Task: estimate the DFT (r2SCAN) result for Mg2ZnRuO6 (space group R3).
Answer: volume 10.4 Å³/atom

Task: estimate the r2SCAN+U result for Yb2CoIrO6 (space group C2/m).
Answer: volume 11.6 Å³/atom

Q: What does r2SCAN+rVV10 give for C15H13N3O5SZn (space group P-1)?
A: The volume is 9.4 Å³/atom.

Task: estimate the r2SCAN+U result for Cs$_{2}$Np$_{2}$O$_{7}$ (space group C2/m).
Answer: volume 19.4 Å³/atom

Task: estimate the DFT (r2SCAN) result for LiNp$_{2}$F$_{8}$ (space group C2/m).
Answer: volume 14.9 Å³/atom

Q: What does DFT (r2SCAN) give for Mg$_{4}$CoIn (space group Immm)?
A: The volume is 20.3 Å³/atom.

Task: estimate the r2SCAN+U result for Sr2MnPtO6 (space group I4/m).
Answer: volume 11.8 Å³/atom

Q: What does DFT (r2SCAN) give for Bi$_{7}$Ti$_{4}$TaO$_{21}$ (space group C2)?
A: The volume is 13.1 Å³/atom.

Q: What does DFT (r2SCAN) give for Ni$_{4}$Pd$_{2}$Pt$_{3}$ (space group C2/m)?
A: The volume is 13.4 Å³/atom.

Task: estimate the DFT (r2SCAN) result for Cs$_{2}$Pu$_{3}$RuO$_{12}$ (space group C2/m).
Answer: volume 17.6 Å³/atom

Q: What does DFT (r2SCAN) give for Mg$_{5}$Ga$_{4}$Bi (space group P4/mmm)?
A: The volume is 20.3 Å³/atom.

Q: What does DFT (r2SCAN) give for LaMg$_{2}$AgAu$_{4}$ (space group R-3m)?
A: The volume is 20.8 Å³/atom.